First-principles data

decomposition of surface-bound CH₃OH to surface-bound CH₂OH and H on Ru(0001) with 5.9 coadsorbed CH₃ per nm², surface cell area 1.02 nm²; RPBE//rev-vdW-DF2 (remark: any barrier to entering the layer is left out); ETS relative to the gas-phase reactant: 1.14 eV
formation of 2 OH* from H₂O₂* on Ir(111) at a precoverage of 2.9 PF₃ nm⁻², surface cell area 1.03 nm²; r2SCAN+rVV10//rev-vdW-DF2 (remark: the same calculation in rev-vdW-DF2 missed its lab check on clean surfaces' barriers; any barrier to entering the layer is left out); ETS relative to the gas-phase reactant: -0.74 eV
Ru(CO)₅* → Ru(CO)₄* + CO* step on Al-terminated RuAl(100) already holding 3.1 CH₃CH(CH₂)CH₃* per nm², surface cell area 1.61 nm²; RPBE//rev-vdW-DF2; ETS relative to the gas-phase reactant: 1.76 eV; ΔEa,app (covered − clean), with gas-phase reference states: 2.41 eV
BH₂OC(CF₃)(CHC(CF₃)(O))(ads) → BHOC(CF₃)(CHC(CF₃)(O))(ads) + H(ads) on Rh(100); RPBE//rev-vdW-DF2; ETS relative to the gas-phase reactant: -0.37 eV
reaction MoCp(CO)2(NO)* → Mo(CO)2(NO)* + (Cp)* on Mo(321) precovered with 10.8 NH per nm², surface cell area 1.67 nm²; RPBE//rev-vdW-DF2 (remark: the barrier may be far too high, as the path may not begin at the reactant's lowest pose; only an estimate, as no saddle converged); ETS relative to the gas-phase reactant: 3.05 eV
decomposition of adsorbed SiF₃CH₃ to adsorbed CH₃ and adsorbed SiF₃ on Co/Si-terminated CoSi₂(110); RPBE//rev-vdW-DF2 (remark: DFT didn't follow the whole path); ETS relative to the gas-phase reactant: 1.55 eV
surface reaction SiH₂Cl₂* → SiHCl₂* + H* over IrSi(011), Si-terminated, axes b < a < c, with a preadsorbed F density of 10.2 per nm², surface cell area 1.57 nm²; r2SCAN+rVV10//rev-vdW-DF2 (remark: the same calculation in rev-vdW-DF2 missed its lab check on clean surfaces' barriers; the layer has a lower arrangement that the search missed; the surface itself rearranges; counts from the reactant's rearranged layer; the search may have missed a lower arrangement of the layer; may include a further rebuilding of the surface); ETS relative to the gas-phase reactant: 0.21 eV
reaction Ni(tmeda)Cl2* → Ni(CH3N(CH2)CH2CH2N(CH3)CH3)Cl2* + H* on Ni/Si-terminated NiSi(111) precovered with 2.6 N(CH3)2 per nm², 1.54 nm² cell, tmeda: tetramethylethylenediamine; RPBE//rev-vdW-DF2 (remark: the barrier may be too low, as DFT didn't follow the whole path; may be bound too weakly, as this method favours another spin); ETS relative to the gas-phase reactant: 2.96 eV